We ran transition-state theory with Eckart tunneling on PW6B95-D3(BJ)//ωB97X-D3(BJ) on the gas-phase ligand exchange SiHI2CH2CH3 + Zn(C2H5)2 → SiI2(CH2CH3)2 + ZnH(C2H5) (remark: not checked against measurements) and found that its base-10 logarithm of the limiting high-pressure rate constant k_∞ in cm³ molecule⁻¹ s⁻¹ at 100 °C is -30.3, its base-10 logarithm of the limiting high-pressure rate constant k_∞ in cm³ molecule⁻¹ s⁻¹ at 200 °C is -27.4, its base-10 logarithm of the limiting high-pressure rate constant k_∞ in cm³ molecule⁻¹ s⁻¹ at 300 °C is -25.5 and its base-10 logarithm of the limiting high-pressure rate constant k_∞ in cm³ molecule⁻¹ s⁻¹ at 400 °C is -24.1.

We ran transition-state theory with Eckart tunneling on PBE0-D3(BJ)//ωB97X-D3(BJ) on the gas-phase abstraction Pt(CH3)2(cod) + O → Pt(cyclo[CH2CH2CHCHCH2CHCHCH])(CH3)2 + OH (cod: 1,5-cyclooctadiene) (remark: not checked against measurements; overstated, as the saddle lies below the reactants) and found that its base-10 logarithm of the limiting high-pressure rate constant k_∞ in cm³ molecule⁻¹ s⁻¹ at 100 °C is -9.3, its base-10 logarithm of the limiting high-pressure rate constant k_∞ in cm³ molecule⁻¹ s⁻¹ at 200 °C is -9.2, its base-10 logarithm of the limiting high-pressure rate constant k_∞ in cm³ molecule⁻¹ s⁻¹ at 300 °C is -9.3 and its base-10 logarithm of the limiting high-pressure rate constant k_∞ in cm³ molecule⁻¹ s⁻¹ at 400 °C is -9.4.